DFT results

rev-vdW-DF2 gives the reaction Ru(C6H6)(chd)(g) + 17/2 CH3OH(g) → Ru(s) + 17/2 CO(g) + 12 CH4(g) (chd: 1,3-cyclohexadiene) (remark: this method missed its lab check, putting depositions too far uphill) an electronic contribution to the reaction energy of -0.35 eV, a Gibbs free energy change at 200 °C for gaseous reactants and products each at 1 bar of -8.98 eV, a Gibbs free energy change at 300 °C for gaseous reactants and products each at 1 bar of -10.52 eV and a Gibbs free energy change at 400 °C for gaseous reactants and products each at 1 bar of -12.04 eV.